Calculations on PtAl(111) on a CaMg₂Sb₂(0001) substrate with r2SCAN+rVV10 with HSE06 band edges (remark: this method failed a lab check: a barrier's change between two metals on one substrate) yield an n-type Schottky barrier height of 0.55 eV and a p-type Schottky barrier height of 0.63 eV.

With r2SCAN+rVV10 with HSE06 band edges, we obtain for 1L BiOCl/Ag(110) (remark: this method failed a lab check: a barrier's change between two contacts, against spectra) an n-type Schottky barrier height of -0.528 eV.

With r2SCAN+rVV10 with HSE06 band edges, we obtain for Im-3m Li(111) on I4mm Pb2ZrTiO6(110) [perovskite (100)] (remark: this method failed a lab check: a barrier's change between two metals on one substrate) an n-type Schottky barrier height of 0.40 eV.

Calculations on RuB₂(001) on a PdSe₂(001) substrate with r2SCAN+rVV10 with HSE06 band edges (remark: this method failed a lab check: a barrier's change between two metals on one substrate) yield an n-type Schottky barrier height of 0.17 eV.

Calculations on PtIn₂(110) on a BaAu₂P₄(001) substrate with r2SCAN+rVV10 with HSE06 band edges (remark: this method failed a lab check: a barrier's change between two metals on one substrate) yield an n-type Schottky barrier height of 0.44 eV and a p-type Schottky barrier height of 0.32 eV.

With r2SCAN+rVV10 with HSE06 band edges, we obtain for Nb₃Si₂(110) on a Pb₂ZrTiO₆(100) [perovskite (110)] substrate (remark: this method failed a lab check: a barrier's change between two metals on one substrate) an n-type Schottky barrier height of 0.23 eV.

With r2SCAN+rVV10 with HSE06 band edges, we obtain for monolayer BiOCl on Ta(100) (remark: this method failed a lab check: a barrier's change between two contacts, against spectra) an n-type Schottky barrier height of -0.751 eV.

With r2SCAN with HSE06 band edges, we obtain for PtSn₂ in contact with InAlAs₂(001) (remark: this method failed its lab check) an n-type Schottky barrier height of 0.57 eV and a p-type Schottky barrier height of 0.79 eV.

Calculations on NbAs(001) on a ZnSe(100) substrate with r2SCAN+rVV10 with HSE06 band edges (remark: this method failed a lab check: a barrier's change between two metals on one substrate) yield an n-type Schottky barrier height of 1.78 eV and a p-type Schottky barrier height of 0.56 eV.

With r2SCAN+rVV10 with HSE06 band edges, we obtain for SrSn₂As₂(0001) on a trigonal SiO₂(101̄0) substrate (remark: this method failed a lab check: a barrier's change between two metals on one substrate) an n-type Schottky barrier height of 3.18 eV and a p-type Schottky barrier height of 4.68 eV.

Calculations on monolayer Bi2Te3 on Bi(0001) with r2SCAN+rVV10 with HSE06 band edges (remark: this method failed a lab check: a barrier's change between two contacts, against spectra) yield an n-type Schottky barrier height of -0.904 eV and a p-type Schottky barrier height of 1.342 eV.

With r2SCAN+rVV10 with HSE06 band edges, we obtain for CuZn(110) on Si3N4(10−10) (α-silicon nitride structure) an n-type Schottky barrier height of 3.76 eV.